Simulation summary

rhombohedral In2CoNiSb2 in R3m, (10-10) biaxial strain, ε = +1% by N12 => average volume per atom 19.3 Å^3/atom
tetragonal Ga4NAs2Sb in I-42m by DFT (PBEsol) => ΔHf -0.21 eV/atom
tetragonal KSr2AsO in P4/mmm by r2SCAN meta-GGA (remark: doubtful: two programs disagree under PBEsol; without LO-TO splitting) => maximum zone-center phonon frequency (no LO-TO splitting) 406 1/cm
tetragonal SrMg2As2 in I4/mmm by sX-LDA => computed lowest direct bandgap 1.474 eV
tetragonal ZnPb2HgS4 in P-42m by HSE06 hybrid DFT => computed lowest direct bandgap 1.852 eV
orthorhombic Zn3Ag in Cmmm by rev-vdW-DF2 => computed Eg 0.00 eV; vs experimental value: Ag0.25Zn0.75 (alloy, P63/mmc): band gap 0 eV (a metal, no gap)
monoclinic K3Sc3TeSe5 in Cm by PET-OMat-S (machine-learned potential) => ΔHf -1.55 eV/atom
WVTiC3 in P-6 by AM05 => density of electronic states g(E) within roughly 0.2 eV on either side of the Fermi level 1.029 states/eV per atom, maximum site-projected spin moment 0.000 μB
rhombohedral Bi4S3SeTe2 in R3m by HSE06+D3(BJ) => average volume per atom 27.5 Å^3/atom
rhombohedral NaDyS2 in R-3m, under biaxial strain of +2% in the (11-20) plane, other dimensions fixed by DFT (PBEsol) (remark: without LO-TO splitting) => maximum zone-center phonon frequency (no LO-TO splitting) 256 1/cm
orthorhombic Ru2NiAl3 in Cmmm by r2SCAN meta-GGA => density of electronic states g(E) within roughly 0.2 eV on either side of the Fermi level 0.236 states/eV per atom
orthorhombic Li5AgH4At2 in C222 by HSE06 hybrid DFT => computed lowest direct bandgap 2.724 eV, directionally averaged hole effective mass (harmonic mean) 0.435 m_0